First-principles data

compound & space group & system & method & strong-absorption onset (α = 10 μm⁻¹) [eV] & reflectivity at 589 nm [%] & refractive index n (λ = 589 nm) & extinction coefficient κ (λ = 589 nm) & refractive index n (λ = 193 nm) & extinction coefficient κ (λ = 193 nm) \\
\hline
ZrBaO3 & I4/mcm, no. 140 & +2.25% [100]/[001] shear strain & HSE06 & 5.407 & 13.26 & 2.145 & 0.000 & 2.776 & 0.588 \\
CaSiF6 & R-3, no. 148 & - & sX-LDA & 11.27 & 2.141 & 1.343 & 0.000 & 1.384 & 0.000 \\
AcLaBa2O4Br2 & Amm2, no. 38 & same cell size and shape as Ba2LaAcO4I2 & PBEsol & 4.365 & 12.95 & 2.124 & 0.000 & 2.340 & 1.197 \\
K2NiF4-type Ca2GeO4 & - & - & r2SCAN & 5.356 & 10.26 & 1.943 & 0.000 & 2.511 & 0.407 \\